{"formula": "hexagonal La2O3", "case": "iron substituting for lanthanum, spin magnetic moments of 6 and 5 μB in charge states +1 and 0, respectively", "xc": "r²SCAN", "remark": "the spin is unsure", "offset ΔQ of the potential energy curve minima for charge states +1 and 0 [amu^½ Å]": 3.01, "maximum displacement of any atom between the q = +1 and q = 0 geometries [angstrom]": 0.16}